{"compound": "isolated system of one neutral oxygen atom and one neutral yttrium atom", "system": "lowest electronic state found, head-on collision, by centre-of-mass energy", "method": "scalar-relativistic PBE0", "remark": "not checked against measurements", "distance of closest approach (at 1000 eV) [Å]": 0.430, "distance of closest approach (at 3000 eV) [Å]": 0.2795}
{"compound": "isolated system of one neutral yttrium atom and one neutral iridium atom", "system": "lowest electronic state found, head-on collision, by centre-of-mass energy", "method": "scalar-relativistic CCSD(T)", "remark": "not checked against measurements; less sure, as one determinant describes the pair poorly", "distance of closest approach (at 1000 eV) [Å]": 0.712}